Within r²SCAN, MoN2 [P-6m2] (remark: without LO-TO splitting) is found to have a highest optical phonon frequency at Γ of 1084 cm^-1.